{"compound": "Ba6Y2Al4O15", "space_group": "C2", "method": "r²SCAN", "crystallographic density Dx [g/cm^3]": 5.27, "decomposition energy (negative if stable) [meV per atom]": -16, "cohesive energy Ec [eV/atom]": 6.19, "measured": "Ba6Y2Al4O15 (phase not stated): density = 5.29 g/cm³ (theoretical full density)"}
{"compound": "Zr3Cu5", "space_group": "P1", "method": "r²SCAN", "formation energy per atom [eV/atom]": -0.13}
{"compound": "CoHfS3", "space_group": "R-3", "method": "r2SCAN+rVV10", "magnetic moment [μ_B/atom]": 0.00}
{"compound": "La3Y2Si5", "space_group": "P63/mmc", "method": "r²SCAN", "volume per atom [Å^3/atom]": 28.1}